porous organosilicate glass (SiCOH) with two methyl groups to three Si (modelled as Si27C18O45H54), reaction Si-CH3 + HCl → Si-Cl + CH4 of one molecule with one Si-CH3 bond, at one 1.84 Å bond picked for a low product, with the attacked Si bonded to 3 O and 1 C, and the leaving C to 3 H and 1 Si at angles of 110°, 111° and 111° to the bond, with the molecule beside it, before it reacts by r²SCAN+rVV10 (remark: the glass is a bond-switching model) => interatomic distance from the attacked Si center to the leaving-group C 1.84 Å, Si–Cl distance (attacked atom to the molecule's Cl) 4.49 Å, separation of the migrating hydrogen from the molecule-derived chlorine 1.30 Å, interatomic distance between the departing C and the migrating H 5.11 Å
bare ruthenium(0001), reaction SiH3(NiPr2) → SiH3* + NiPr2* (SiH3(NiPr2) = (diisopropylamino)silane) at a full inhibitor layer of butanethiol (bound by BuSH → C4H9S* + ½ H2; 5.7 per nm²), lateral cell area 1.57 nm², under 10 Pa of gas by transition-state theory on rev-vdW-DF2//r²SCAN+rVV10 (remark: not checked against measurements; from a constrained structure, not a true saddle; the final products' energy is unknown; the inhibitors move aside, over an unknown barrier; with estimated vibrations) => common logarithm of the net per-site reaction rate in s⁻¹ at 150 °C, competition from other reactions ignored -66.0, common logarithm of the net per-site reaction rate in s⁻¹ at 250 °C, competition from other reactions ignored -53.6, common logarithm of the net per-site reaction rate in s⁻¹ at 350 °C, competition from other reactions ignored -45.1
an isolated pair of neutral Al and Ar atoms, lowest electronic state found, classical scattering by the repulsive part of the potential, Al striking Ar at rest, by laboratory energy by scalar-relativistic r²SCAN (remark: not checked against measurements) => −(1/N)(dE/dx)_n at E = 168 eV 265 eV Å², −(1/N)(dE/dx)_n at E = 503 eV 404 eV Å², −(1/N)(dE/dx)_n at E = 1675 eV 594 eV Å², −(1/N)(dE/dx)_n at E = 5026 eV 738 eV Å²
melt-quenched amorphous InGaZnO₄ (quench rate 3 K/ps), O atom (bonded to 3 Ga and 1 Zn; 3.09 Å from the defect) at interstitial H (charge +1; as a hydroxyl; nearest metals Ga at 2.3 Å, Zn at 2.4 Å, Zn at 2.5 Å, Ga at 2.6 Å and Zn at 3.2 Å) by HSE06 on r²SCAN geometries (remark: such values missed their lab check; a learned potential made the glass) => ¹⁷O quadrupolar coupling constant C_Q -3.20 MHz
isolated Rh atom on pristine W₂N(001) (tetragonal, prototype β-Mo₂N) by transition-state theory on r²SCAN+rVV10 with rev-vdW-DF2's prefactor (remark: this method missed its lab check on barriers; the slab's magnetism may be an artefact; the surface is metastable, as it has a lower form) => hop frequency per pathway in the second easiest direction at 25 °C 3.4e-08 s⁻¹, hop frequency per pathway in the second easiest direction at 100 °C 0.00028 s⁻¹, hop frequency per pathway in the second easiest direction at 250 °C 8.2 s⁻¹, hop frequency per pathway in the second easiest direction at 400 °C 2500 s⁻¹
the gas-phase reaction FeCp2 + NH3 → FeCp(NH2) + CpH by r²SCAN-D4//PBE0-D3(BJ) (remark: not checked against measurements; the products need a change of spin; the barrier from the reactants' complex may be much higher) => HTS − ΣH(separated reactants) at 298 K, one step 209.7 kJ/mol
I⁺ fragment ion production via e⁻ + SOI₂ → SOI + I⁺ + 2e⁻ in the gas phase by PBE0-D3(BJ)//ωB97X-D3(BJ) (remark: not checked against measurements) => minimum energy thermochemically required for the reaction at 0 K 11.45 eV
conversion of surface-bound WOCl₄ and BH₂ into surface-bound WOCl₃ and BH₂Cl on W(110) by harmonic transition-state theory on RPBE//rev-vdW-DF2 (remark: only an estimate, as no saddle converged; further bonds break past the saddle) => log10 of the forward rate constant in site⁻¹ s⁻¹ at 200 °C and unit coverages 10.9, log10 of the forward rate constant in site⁻¹ s⁻¹ at 300 °C and unit coverages 11.2, log10 of the forward rate constant in site⁻¹ s⁻¹ at 400 °C and unit coverages 11.4, log10 of the backward rate constant in site⁻¹ s⁻¹ at 300 °C and unit coverages 6.3
amorphous-like RuO₂ layer on Ru(0001) with 3.8 surface OH per nm² (modelling Ru's native oxide), reaction Hf(NMe2)4 → C8H23HfN4* + H* (by C-H scission; Hf(NMe2)4 = tetrakis(dimethylamido)hafnium) at a full inhibitor layer of aniline (bound by aniline + OH* → C6H6N* + H2O; 3.8 per nm²), less one molecule per cell,, supercell area of 1.57 nm² by rev-vdW-DF2//r²SCAN+rVV10 (remark: not checked against measurements; its electronic state is in doubt; one patch of a glass that a learned potential made) => energy of the transition state with respect to the separated reactants -0.14 eV, ETS − EIS, with the adsorbed state as initial state (IS) 0.68 eV, ΔETS, inhibited minus uninhibited surface, each at its best site 1.42 eV, reaction energy with the products still adsorbed, referenced to the separated reactants -1.15 eV
gaseous BMeCl2, name: dichloro(methyl)borane by ωB97X-D3(BJ) => B Hirshfeld charge 0.17 e, net Hirshfeld charge on the Me ligand -0.04 e, Hirshfeld (stockholder) charge of each Cl atom -0.07 e
Li–Hg pair (neutral atoms, isolated), energetically lowest electronic state obtained by scalar-relativistic r²SCAN => HOMO energy at 0.125 Å -5.30 eV, HOMO energy at 0.15 Å -5.25 eV, HOMO energy at 0.2 Å -5.20 eV, HOMO energy at 0.25 Å -5.15 eV, HOMO energy at 0.3 Å -5.05 eV, HOMO energy at 0.35 Å -4.54 eV
amorphous In-Ga-Zn-O (In:Ga:Zn = 2:1:1), Zn atom (neighbours O at 1.89, 1.91 and 2.06 Å; H at 1.66 Å; nearest metal In at 2.88 Å; 1.66 Å from the defect) at an O vacancy holding one H (charge -1; as H on metal; the missing O was bonded to 3 In and 1 Zn; nearest metals Ga at 1.6 Å, In at 1.7 Å, In at 2.4 Å, Zn at 3.0 Å and In at 3.6 Å) by LAK on r²SCAN geometries (remark: such values missed their lab check; a learned potential made the glass; metals trap two of the electrons, and in HSE06 such forms are almost never as stable as charge +1) => ⁶⁷Zn NMR quadrupolar coupling parameter C_Q -24.7 MHz, ηQ 0.73
C–Xe pair (neutral atoms, isolated), lowest electronic state found, relative to the separated-atom limit by scalar-relativistic CCSD(T) (remark: not checked against measurements) => two-body interaction energy at 0.45 Å separation 946.3 eV, two-body interaction energy at 0.5 Å separation 710.0 eV, two-body interaction energy at 0.6 Å separation 412.0 eV, two-body interaction energy at 0.7 Å separation 251.9 eV, two-body interaction energy at 0.8 Å separation 163.2 eV, two-body interaction energy at 0.9 Å separation 109.2 eV
gas-phase ZnCl₂(AsH₃) fragmentation yielding ZnCl₂ and AsH₃ by ωB97M-V//ωB97X-D3(BJ) (remark: not checked against measurements) => bond strength (BDE, 0 K) 0.28 eV
*CH₂OH → *CHOH + *H on the Co/Si-terminated CoSi(100) facet by harmonic transition-state theory on optB88-vdW//rev-vdW-DF2 (remark: the same calculation in rev-vdW-DF2 missed its lab check on barriers) => log10 of the forward rate constant in s⁻¹ at 200 °C 8.8, log10 of the forward rate constant in s⁻¹ at 300 °C 9.6, log10 of the forward rate constant in s⁻¹ at 400 °C 10.2, log10 of the backward rate constant in site⁻¹ s⁻¹ at 300 °C and unit coverages 11.2
CH₃F/Si(111):H, with each top-layer Si bonded to a single H, molecularly adsorbed at 0.87 per nm² by r²SCAN+rVV10 => min. nonbonded d(F···H), F in adsorbate, H in surface 2.67 Å, maximum adsorption-induced C–F bond length change 0.005 Å, maximum adsorption-induced C–H bond length change -0.001 Å